Simulation summary

* MnPt2Se6 (C2/m), sheet, 1 layer: HLE16 largest on-site spin moment 4.027 μ_B
* BaV₂CoO₈(11-20) surface (P-3), 7.7 Å film: r2SCAN largest on-site spin moment 1.916 μ_B
* NdSBr (P2₁/c): HSE06 largest on-site spin moment 2.981 μ_B
* KGdS₂(11-20) surface (R-3m), 4.0 Å film: PBEsol largest on-site spin moment 6.797 μ_B
* CrF₅ (Pbcm): MGGAC largest on-site spin moment 1.022 μ_B
* CsVMo2O8 (P-3m1): PBEsol+SOC largest on-site spin moment 1.588 μ_B, maximum magnitude of the site-projected orbital moment 0.056 μ_B
* Sr3IrO6 (P21/c): r2SCAN (remark: not the ground state) largest on-site spin moment 1.391 μ_B
* Mo3VS3Se5 (P3m1), Ti substituting for Mo (site 1 of 3), 1 in 9: HSE03 largest on-site spin moment 1.195 μ_B
* Zr₂TiMnS₆ (R3): HSEsol (remark: doubtful) largest on-site spin moment 4.266 μ_B
* EuSnF₇(001) surface (P2₁), 8.1 Å film: PBEsol+SOC largest on-site spin moment 5.910 μ_B, maximum magnitude of the site-projected orbital moment 1.266 μ_B
* Rb₂ReCl₆(111) surface (Fm-3m), 17.2 Å film: r2SCAN (remark: not the ground state) largest on-site spin moment 2.065 μ_B
* KH₃Cu₂Se₂O₁₀ (C2/m), neutral missing H atom (2-fold site), 36-atom cell: PBEsol largest on-site spin moment 0.454 μ_B
* Sr2IrInO6 (C2/m): HSE06 largest on-site spin moment 1.079 μ_B
* Mg₃NiO₄ (Cmmm): SCAN largest on-site spin moment 1.660 μ_B
* antiferrodistortive SrTiO₃, Ta on the Sr site, 1 in 8: r²SCAN+rVV10 (remark: doubtful: differences from other cells or methods may come from unequal k-meshes, smearings or other settings) largest on-site spin moment 0.279 μ_B
* YPtAg, (010) film, about 14 Å thick (on the ordered crystal's own axes), with Nd for the outermost Y: PBEsol largest on-site spin moment 3.221 μ_B